Computed values

With GGA-PBEsol, we obtain for monoclinic Fr₃Cu₂AgSb₂ (C2/m, monoclinic) a hole effective mass (harmonic mean over directions) of 0.646 m0, a modulus of rigidity (Hill average) of 5.95 GPa, an isotropic Young's modulus in the Voigt–Reuss–Hill (VRH) scheme of 16.11 GPa, a max. Γ phonon freq. (computed cell) of 243.5 cm⁻¹, a Poisson's ratio (Hill) of 0.354 and a longitudinal sound velocity vl (polycrystalline) of 1.975 km/s.
Calculations on trigonal RaMgSbH (P3m1, trigonal) with SOGGA yield a hole effective mass (harmonic mean over directions) of 0.510 m0.